bare Ru(0001), full inhibitor layer of butylphosphonic acid (bound by BuPO3H2 → PC4H10O3* + ½ H2), 1.57 nm² cell, 5.7 molecules per nm² by r2SCAN+rVV10 (remark: some protons have moved) -> mean length of the O-Ru bonds to the surface 2.16 Å, mean Bader charge of a molecule's largest adsorbed fragment -0.60 e, change in the cell's dipole moment from the uninhibited surface (positive if its positive end points outward) 1.96 e Å